Within LAK on r2SCAN geometries, the metal atom (of those within 4 Å) whose 1s level changes most at an O vacancy (charge +2) in In-Ga-O in the amorphous phase (In:Ga at. ratio 1:1) (remark: such values missed their lab check, which had only other elements; a learned potential made the glass; some sites aren't minima in HSE06; some sites include a lasting rearrangement of the glass) is found to have an average magnitude of C_Q = e²qQ/h for ¹¹⁵In over 27 sites where the species is In of 240 MHz, a min. absolute ¹¹⁵In QCC (C_Q, 27 In sites) of 96 MHz, a highest absolute value of C_Q(¹¹⁵In) across 27 sites occupied by indium of 386 MHz, a standard deviation (1σ) of the magnitude of the ¹¹⁵In quadrupolar coupling constant C_Q over 27 In sites of 69 MHz, a ¹¹⁵In C_Q magnitude (mean of the 4 sites with 4 O neighbors) of 282 MHz and a ¹¹⁵In C_Q magnitude (mean of the 16 sites with 5 O neighbors) of 227 MHz.